Task: estimate the vdW-DF-cx result for TaTiSiGe (Pmmm, No. 47) ((001) in-plane biaxial strain of -3%).
Answer: calculated band gap 0.00 eV